Simulation summary

r2SCAN+rVV10 predicts that the reaction O-H* + ZnEt2 → O-ZnEt* + C2H6 (first ligand exchange) on amorphous InGaZnO4 with 6.9 OH per nm² (1.16 nm² cell) (remark: this method missed its lab check on barriers; one patch of a glass that a learned potential made) has an energy barrier measured from the adsorbed state of 0.55 eV, an apparent activation energy (TS relative to the separated reactants) of -0.76 eV, a ΔE‡_rev (adsorbed products) of 1.12 eV and a ΔE‡_overall, largest rise from any state to a subsequent one, desorption step included of 0.55 eV.